1. zincblende boron nitride, O dopant on a N site paired with a B vacancy (ON–VB), defect charge -2, point group C3v: PBEsol at r²SCAN's lattice ⟨d(O–B)⟩ over 3 B neighbors of the defect O 1.520 angstrom